HgRh2S4 (space group Fd-3m) | DFT-r2SCAN | formation energy -0.54 eV per atom
Ag2AuSn2 (space group P-1, #2) | DFT-r2SCAN | real part of the dielectric function at 633 nm -15 | imaginary permittivity ε″ at 633 nm 18